Simulation summary

Q: What does ωB97X-D3(BJ) give for gaseous CBr2I (name: dibromoiodomethyl radical)?
A: The centre-to-ligand C–Br distance is 1.852 angstrom, the internuclear separation R(C–I) is 2.042 angstrom, the angle subtended at C by two Br atoms is 118 ° and the angle Br-C-I is 119 °.

Q: What does ωB97X-D3(BJ) give for the reactant complex of the gas-phase reaction MoO2Br2 + Si(OCH3)(OSiH3)3 → MoO2(OSi(OSiH3)3)Br + CH3Br (singlet; second reactant: a molecular model of a methoxy group; surface modeled: silica)?
A: The C–Br separation for the bond created by the reaction is 3.42 angstrom and the Mayer bond order for the carbon–bromine bond established in the course of the reaction is 0.00.